Within r²SCAN+rVV10, Al(iPr)3 adsorbed on α-cristobalite SiO2(101) with 4.9 single silanols per nm² (non-dissociative adsorption, θ = 0.61 nm⁻²) is found to have a shortest bond length between an Al atom of the adsorbate and an O atom of the surface of 2.00 Å and a largest Al-C bond length change, adsorbed minus free molecule of 0.031 Å. AlMe2Cl adsorbed on Mo(110), with half a layer of O in threefold hollows (2×1) (non-dissociative adsorption, θ = 0.89 nm⁻²) was studied in vdW-DF2 (remark: at best metastable, as a reacted form is lower in r2SCAN+rVV10), where its shortest bond length between an Al atom of the adsorbate and an O atom of the surface equals 1.87 Å.